crystal  symmetry  system  functional  remark  ΔV_atom/V_atom [%]
disodium chromate  Cmcm, #63  Cd_Na center (4-fold site), substituted fraction x = 1/12  DFT-r2SCAN  doubtful  -0.115